bare bixbyite-type Y₂O₃(111), top Y atom (originally bonded to 5 O) carrying 1 CF3COO (the surface has 1 H on its O atoms), 1.94 nm² cell; r²SCAN+rVV10 (remark: a state may be metastable); atoms-in-molecules (AIM) Bader charge of Y 2.23 e; total Bader charge of the ligands -0.89 e; outward atomic displacement of Y 0.08 angstrom; shortest surface bond of the Y atom 2.19 angstrom; residual coordination number of the Y atom to the surface 5